First-principles data

At the r²SCAN+rVV10//rev-vdW-DF2 level, CH2CCHCH on the (111) surface of iridium (remark: the same calculation in rev-vdW-DF2 missed its lab check) shows a formation energy referenced to gas-phase CH4 and H2 of 3.25 eV.
At the r2SCAN meta-GGA level, Sr/Mo co-substituted Pca2₁ ZrO2 (Sr on 6.25% of cation sites, Mo on 6.25% of cation sites) (fully relaxed Zr28Sr2Mo2O64 supercell, one special quasi-random structure) (remark: not checked against measurements; the polar phase is strongly distorted; uncertain, as one strain is very soft) shows a bulk modulus (Voigt–Reuss–Hill average) of 109 GPa and a Hill shear modulus, G_H of 69 GPa.
According to HSE06 (relaxed in HSE06), the O-site N dopant in a-InGaZnO4 (O site with Zn–O = 1.97 Å and In–O = 2.06, 2.20, 2.21 Å before defect formation, E_F = E_CBM, chemical potentials from ½N2 and ½O2) (remark: a learned potential made the glass; not checked against measurements, and a related check on crystals missed; one site in one model) has an E^f (q = +1) of 6.64 eV, an E^f (q = 0) of 4.92 eV and an E^f (q = -1) of 3.75 eV.
According to RPBE//rev-vdW-DF2, the C2/HfSi(210) adsorption system (Si-terminated surface, crystal axes chosen so that b < c < a) (remark: the same calculation in rev-vdW-DF2 missed its lab check) has a formation energy referenced to gas-phase CH4 and H2 of 4.00 eV.
According to binary-encounter-Bethe (BEB) theory on Hartree-Fock orbitals with an ωB97M-V threshold, gaseous CuF(vtms) (name: fluoro(vinyltrimethylsilane)copper) (remark: not checked against measurements; its ionization threshold is unsure; Hartree-Fock's electronic state may differ from DFT's) has a total EI cross section (70 eV) of 17.8 Å², a total EI cross section (100 eV) of 18.2 Å², a total EI cross section (200 eV) of 15.6 Å², a total EI cross section (500 eV) of 9.94 Å² and a total EI cross section (1000 eV) of 6.26 Å².
At the HSE06 on r²SCAN geometries level, a Zn atom (neighbours O at 1.99, 2.01, 2.03 and 2.18 Å; nearest metal Ga at 3.15 Å; 2.03 Å from the defect) at an O vacancy (charge +1; the missing O was bonded to 2 Ga and 1 Zn; nearest metals Ga at 1.8 Å, Zn at 2.0 Å, In at 2.5 Å, Ga at 3.0 Å and Zn at 3.2 Å) in a-In–Ga–Zn–O with cation ratio In:Ga:Zn = 2:3:1 (remark: not checked against measurements; a learned potential made the glass; it may ionize in a larger cell; the isotropic part lacks core polarization; this form is never the stable one in HSE06) shows a ⁶⁷Zn isotropic hf coupling of 74.1 MHz, a smallest-magnitude principal value of the ⁶⁷Zn hyperfine tensor of 70.2 MHz, a zinc-67 principal hyperfine parameter A of intermediate magnitude of 71.5 MHz and a principal ⁶⁷Zn hyperfine coupling constant of largest magnitude of 80.5 MHz.
According to HSE06 hybrid DFT, the point defect Mo_Ga in zinc-blende gallium arsenide [F-43m, #216] has a ZPL for capture of a valence-band hole (initial charge state 0) of 0.86 eV, a relaxation energy for hole capture in charge state 0 of 0.25 eV, a mean phonon energy E_ph for capture of a hole by the 0 charge state of 22 meV, a S (Huang–Rhys, lower bound) for h⁺ capture at q = 0 of 11.5, a classical hole capture barrier (q = 0) of 0.37 eV and a PL band maximum ħω_max for radiative capture of a VBM hole in charge state 0 of 0.61 eV.
According to PBEsol ΔSCF on r²SCAN+rVV10 geometries, an O atom (in C5H8O2; bonded to C, and to Si of the surface; accepting an H bond from O) of reacted acetylacetone (enol) (inserted into a surface Ge-Si bond) on Si0.5Ge0.5(100) with Si–OH and Ge–H on every dimer, alternating sides along the dimer row (adsorbed at a surface density of 0.82 × 10¹⁴ per cm²) (remark: one random arrangement of the alloy; other products may be lower) has an O 1s core-level binding energy (CLBE, from the surface's pre-adsorption vacuum level, aligned to one measured peak) of 536.36 eV.